Computed values

| Compound | Space group | Case | Theory | Bulk modulus [GPa] |
|---|---|---|---|---|
| Ba$_{2}$Ni$_{3}$Pd$_{12}$Ag$_{2}$ | R$\bar{3}$m, no. 166 | NSP calculation | DFT-r2SCAN | 126 |